crystal & symmetry & system & method & remark & surface energy γ [J m-2] \\
\hline
SrAu$_6$Si (10-10) & R-3m, #166 & thickness t = 5.8 Å & r²SCAN+rVV10 & doubtful: it includes the strain energy of another functional's geometry & 1.0 \\
In$_2$Ga$_3$AsSb$_4$ (010) & Imm2, #44 & thickness t = 8.8 Å & r²SCAN+D4 & doubtful: it includes the strain energy of another functional's geometry & 0.6 \\
Sr2AlGeP & P21/m & (010) surface, 8.5 Å film & r2SCAN meta-GGA & - & 0.7 \\
lanthanum dititanate (110) & C2/m, #12 & thickness t = 5.8 Å & r²SCAN+rVV10 & - & 1.0 \\
Nb$_5$Bi (100) & Cmmm, #65 & thickness t = 6.9 Å & DFT (PBEsol) & - & 1.9 \\
YAgSnTe3 & P21/m & (110) surface, 7.6 Å film & r²SCAN+SOC & doubtful: it includes the strain energy of another functional's geometry & 0.3 \\
Ba2TaAs3 & Cmcm & (100) surface, 6.4 Å film & SG4 & doubtful: it includes the strain energy of another functional's geometry & 0.6 \\
Ru2CoNi & P-6m2 & (11-20) surface, 7.8 Å film & PET-OMat-S (machine-learned potential) & - & 2.6 \\
Zr$_4$C$_2$SbS (11-20) & P-6m2, #187 & thickness t = 8.5 Å & r2SCAN meta-GGA & - & 2.0 \\
PtPd$_6$Ag$_2$ (100) & C2/m, #12 & thickness t = 12.4 Å & TM & doubtful: it includes the strain energy of another functional's geometry & 1.9 \\
Na$_3$H$_2$I (100) & Immm, #71 & thickness t = 8.6 Å & DFT-LDA & doubtful: it includes the strain energy of another functional's geometry & 0.4 \\
Co$_6$GaAl$_5$ (010) & Cmmm, #65 & thickness t = 12.0 Å & DFT (PBEsol) & - & 2.4 \\